Calculated properties

Calculations on SnNbS2 (P63/mmc) (r2SCAN structure) with DFT-HSE06 yield a mean Fermi velocity of 10.3 ×10⁵ m/s.

With DFT-r2SCAN, we obtain for YPd<sub>2</sub>Ge (Pnma) (crystal structure from r²SCAN, lattice constants ordered c < b < a) a mean Fermi velocity of 3.64 ×10⁵ m/s.